{"compound": "I4̄2d CuGaS₂ (110) deposited on F4̄3m GaP (110)", "method": "r2SCAN+rVV10", "work of separation [J/m^2]": 1.65, "shortest film–substrate distance [Å]": 2.23, "interfacial dipole [eV]": 0.106}
{"compound": "Fm-3m LiF(100) on Fm-3m LiBr(100), fit 2", "method": "r2SCAN+rVV10", "work of separation [J/m^2]": 0.218, "shortest film–substrate distance [Å]": 1.96, "interfacial dipole [eV]": -1.22}
{"compound": "Ti(0001) on Ti2N(111) (anti-rutile structure)", "method": "r2SCAN+rVV10", "work of separation [J/m^2]": 3.91, "min(W_sep, 2γ_metal) [J/m^2]": 3.91, "Young contact angle θY [°]": 51.3, "metal–substrate distance [Å]": 1.24}
{"compound": "Fm3̄m TaC (100) deposited on Cmcm TiSi₂ (021), lattice match 3", "method": "r2SCAN+rVV10", "work of separation [J/m^2]": 1.67, "shortest film–substrate distance [Å]": 1.93, "work function difference (film minus the substrate) [eV]": -1.28}
{"compound": "Pt (001) in contact with La-terminated La₂SiO₅ (010) (X1 oxyorthosilicate structure)", "method": "r2SCAN+rVV10", "remark": "this method failed a lab check: a work of adhesion's change between two substrates", "work of separation [J/m^2]": 1.22, "min(W_sep, 2γ_metal) [J/m^2]": 1.22, "Young contact angle θY [°]": 121}
{"compound": "P4/nmm SrHBr (001) deposited on P4₂/nmc ZrO₂ (001)", "method": "r2SCAN+rVV10", "work of separation [J/m^2]": 0.206, "shortest film–substrate distance [Å]": 3.12, "interfacial dipole [eV]": -0.0346}
{"compound": "Pnma YAlO₃ (001) deposited on Pnma NdGaO₃ (001), lattice match 2", "method": "r2SCAN+rVV10", "work of separation [J/m^2]": 4.02, "shortest film–substrate distance [Å]": 1.89, "interfacial dipole [eV]": 0.0939}
{"compound": "Pmn2₁ WTe₂ (001) deposited on P3̄m1 SnS₂ (0001)", "method": "r2SCAN+rVV10", "remark": "this method failed a lab check: work of separation", "work of separation [J/m^2]": 0.286}